Computed values

When the manganese–fluorine complex (Mn_Ga–F_i) in wurtzite GaN (P63mc, hexagonal) (charge +1, spin 1, about Cs symmetry, nucleus: Ga with 4 N at 1.93 to 1.98 Å, 3.23 Å from the atom with the most spin, mean of 2 alike) is calculated with DD-PBE0 on HSE06 geometries (remark: may be spin-contaminated; the isotropic part lacks core polarization), the isotropic ⁶⁹Ga hyperfine coupling a is 31.4 MHz and the axial ⁶⁹Ga hyperfine coupling b (A∥ = a + 2b) is 0.88 MHz. When the calcium–indium complex (Ca_Ga–In_Ga) in monoclinic Ga2O3 (charge 0, spin 1/2, on the Ga site with 6 O at a mean 2.00 Å and the Ga site with 6 O at a mean 2.00 Å, about C1 symmetry, nucleus: Ga with 4 O at 1.81 to 1.90 Å, 1.9 Å from the atom with the most spin) is calculated with DD-PBE0 on HSE06 geometries (remark: the isotropic part lacks core polarization), the isotropic ⁶⁹Ga hyperfine coupling a is -74.3 MHz and the axial ⁶⁹Ga hyperfine coupling b (A∥ = a + 2b) is 2.02 MHz. We ran HSE06 on Si on Ga's site next to a vacancy of P in zinc-blende GaP (F-43m) (charge -1, spin 1/2, about C1 symmetry, nucleus: Ga with 3 P at 2.39 to 2.41 Å, with the most spin) (remark: a lower, rearranged state exists; the isotropic part lacks core polarization) and found that its isotropic ⁶⁹Ga hyperfine coupling a is 2343 MHz and its axial ⁶⁹Ga hyperfine coupling b (A∥ = a + 2b) is 72.0 MHz. When chromium on the gallium site (Cr_Ga) in zinc-blende GaAs (F-43m, cubic) (charge 0, spin 3/2, about C3v symmetry, nucleus: Ga with 4 As at 2.44 to 2.46 Å, 3.97 Å from the atom with the most spin, mean of 3 alike) is calculated with HSE06 (remark: the isotropic part lacks core polarization), the isotropic ⁶⁹Ga hyperfine coupling a is 15.5 MHz and the axial ⁶⁹Ga hyperfine coupling b (A∥ = a + 2b) is -0.39 MHz.